Mg<sub>2</sub>GeO<sub>4</sub> (Pbam)
functional: LDA
mean electron effective mass: 0.33 electron masses

Cu<sub>2</sub>GeS<sub>3</sub> (Cmc2<sub>1</sub>)
functional: LDA
mean electron effective mass: 0.09 electron masses

SnPtO4 (C2/m), sheet, 3 layers
functional: r2SCAN+rVV10
remark: doubtful
mean electron effective mass: 0.70 electron masses

PbRa<sub>2</sub>TeO<sub>6</sub> (Fm-3m)
functional: PBEsol
mean electron effective mass: 0.35 electron masses

CaCsSbBr<sub>6</sub> (P312)
functional: PBEsol
mean electron effective mass: 1.10 electron masses

HgCdMgS<sub>3</sub> (Imm2)
functional: HSE06
mean electron effective mass: 0.18 electron masses

FeKCl<sub>4</sub> (P2<sub>1</sub>/c)
functional: r2SCAN+rVV10
remark: doubtful
mean electron effective mass: 8.49 electron masses

Au<sub>2</sub>AsPO<sub>8</sub> (C2)
functional: r2SCAN
remark: doubtful
mean electron effective mass: 2.92 electron masses

ordered Ba<sub>0.25</sub>Sr<sub>0.75</sub>S (P4/mmm)
functional: HISS
mean electron effective mass: 0.43 electron masses

ZnN<sub>6</sub> (C2)
functional: SOGGA
remark: doubtful
mean electron effective mass: 1.33 electron masses

InRhF6 (C2/m), sheet, 2 layers
functional: HSE06+D3
mean electron effective mass: 1.14 electron masses

Zn<sub>2</sub>HgS<sub>3</sub> (R3m)
functional: PBEsol
mean electron effective mass: 0.10 electron masses